Calculated properties

1. hexagonal Y2Fe5Ni3B2 (yttrium iron nickel boride) (space group P6mm), (0001) face, sites: 1: RPA, on RPBE's structures E_ads(Cl) from the RPA -2.38 eV
2. trigonal Ti3NbAl2 intermetallic (space group P-3m1), (11-20) face, sites: 1: RPA, on RPBE's structures E_ads(Cl) from the RPA -2.73 eV, OH adsorption energy E_ads calculated within the random-phase approximation (RPA) -2.45 eV, adsorption energy difference (Cl minus OH) in the random phase approximation -0.28 eV
3. trigonal Zr2N (zirconium nitride) (space group P-3m1), (0001) face, sites: 1: RPA, on RPBE's structures E_ads(Cl) from the RPA -3.11 eV